Within PET-OMat-S (machine-learned potential), BaSrCaReS6 (space group I-4, tetragonal) is found to have a highest zone-centre vibration of the computed cell of 399.2 cm⁻¹. Tl4Ga4Se2TeS5 (space group Pm, monoclinic) was studied in PET-OMAD-S (machine-learned potential), where its highest zone-centre vibration of the computed cell equals 349.0 cm⁻¹. Within PBEsol, Pb3Sn3S3Te2Se (space group Cm, monoclinic) is found to have a highest zone-centre vibration of the computed cell of 172.0 cm⁻¹ and an energy of mixing from PbSnSSe and PbSnSTe in the R3m structure of 6.063 meV/atom. In2AlGaAs3Sb (space group Pmm2, orthorhombic) was studied in PBEsol, where its highest zone-centre vibration of the computed cell equals 330.8 cm⁻¹ and its energy of mixing from In2Ga2As3Sb and In2Al2As3Sb in the Pmm2 structure equals -7.653 meV/atom. A 2D slab of HfSTe was studied in PBEsol, where its highest zone-centre vibration of the computed cell equals 293.6 cm⁻¹. Within PBE, BaSrHfTiO6 (space group Pmmm, orthorhombic) is found to have a highest zone-centre vibration of the computed cell of 761.3 cm⁻¹ and a hole mass (harmonic mean over directions) of 1.268 m_e. Tl4Ga4SeSTe6 (space group Amm2, orthorhombic) was studied in MACE-MPA-0 (machine-learned potential), where its highest zone-centre vibration of the computed cell equals 294.1 cm⁻¹ and its energy of mixing from Tl2Ga2SeTe3 and Tl2Ga2STe3 in the Cmcm structure equals 0.140 meV/atom. lead hafnium oxide (space group P4mm, tetragonal) was studied in PBE (remark: doubtful), where its highest zone-centre vibration of the computed cell equals 799.8 cm⁻¹.